Computed values

r²SCAN predicts that hexagonal MoRu3B4 [No. 187] has a R(58.4 nm) from TDDFT of 32.0 %, a R(30.4 nm) from TDDFT of 1.29 %, an inverse absorption coefficient α⁻¹ at 58.4 nm from time-dependent density functional theory of 5.1 nm and an inverse absorption coefficient α⁻¹ at 30.4 nm from time-dependent density functional theory of 15.5 nm.